[r2SCAN+U] CrGeWO6 [P42nm], (100) surface, ending in 3 O over CrGeW: average surface energy of the two slab faces = 1.59 J/m^2, filled surface-state position with respect to the VB maximum = 0.85 eV, tensile surface stress averaged over both faces and all in-plane directions = 1.6 N/m
[r2SCAN+U] (201̄) VCrCa₂O₇ surface [Cm], outermost layer O, subsurface 2 O and, on the other side, outermost layer 2 O, subsurface O: average surface energy of the two slab faces = 0.56 J/m^2, filled surface-state position with respect to the VB maximum = 0.29 eV, tensile surface stress averaged over both faces and all in-plane directions = 0.5 N/m
[r2SCAN] Hf3Fe2Si3 [Cmcm], (001) surface, ending in HfSi over Hf and, on the other side, ending in Hf over Fe: average surface energy of the two slab faces = 2.36 J/m^2, tensile surface stress averaged over both faces and all in-plane directions = 1.2 N/m
[r2SCAN] SrCa2LaAu4 [R-3m], (01-12) surface, ending in 2 Ca over 2 Au and, on the other side, ending in 2 Au over SrLa: average surface energy of the two slab faces = 0.76 J/m^2, tensile surface stress averaged over both faces and all in-plane directions = 0.7 N/m
[r2SCAN] (001) Sn₂Mg₂Ba surface [P4/nmm], outermost layer half a layer of Ba, subsurface Sn, 2 Mg, Sn and Ba and, on the other side, outermost layer half a layer of Ba, subsurface Sn: average surface energy of the two slab faces = 0.78 J/m^2, tensile surface stress averaged over both faces and all in-plane directions = 0.7 N/m
[r2SCAN] (110) AlFe₈ surface [I4/mmm], outermost layer Fe₂Al, subsurface 3 Fe and, on the other side, outermost layer 3 Fe, subsurface 3 Fe: average surface energy of the two slab faces = 2.27 J/m^2, tensile surface stress averaged over both faces and all in-plane directions = 1.7 N/m
[r2SCAN] pyrochlore Lu2V2O7 [Fd-3m], (331) surface, ending in O over O and Lu3VO4 and, on the other side, ending in 2 O over O: average surface energy of the two slab faces = 1.11 J/m^2, tensile surface stress averaged over both faces and all in-plane directions = 1.5 N/m
[r2SCAN+rVV10] (001) In₂ZnTe₃Se surface [P1], outermost layer half a layer of In, subsurface 2 Te and, on the other side, outermost layer half a layer of In, subsurface Te: average surface energy of the two slab faces = 0.61 J/m^2, filled surface-state position with respect to the VB maximum = 0.12 eV, tensile surface stress averaged over both faces and all in-plane directions = 0.8 N/m
[r2SCAN] (0001) Nb₄TiS₈ surface [P6₃/mmc], outermost layer Ti, subsurface 4 S and, on the other side, outermost layer 4 S, subsurface 4 Nb: average surface energy of the two slab faces = 0.87 J/m^2, tensile surface stress averaged over both faces and all in-plane directions = -0.3 N/m
[r2SCAN] Mn5Co3 [Cmmm], (100) surface, ending in Mn3Co over Mn2Co2 and, on the other side, ending in Mn2Co2 over Mn3Co: average surface energy of the two slab faces = 2.31 J/m^2, tensile surface stress averaged over both faces and all in-plane directions = -0.4 N/m
[r2SCAN] (110) Rh₅VMg₂B₂ surface [P4/mbm], outermost layer half a layer of Rh, subsurface B and, on the other side, outermost layer half a layer of Rh, subsurface Mg₂Rh₂B₂: average surface energy of the two slab faces = 2.23 J/m^2, tensile surface stress averaged over both faces and all in-plane directions = 0.5 N/m
[r2SCAN+rVV10] (010) ZnCdSe₂ surface [Pmn2₁], outermost layer Zn, subsurface Se and, on the other side, outermost layer CdSe, subsurface CdSe: average surface energy of the two slab faces = 0.48 J/m^2, filled surface-state position with respect to the VB maximum = 0.12 eV, tensile surface stress averaged over both faces and all in-plane directions = 0.2 N/m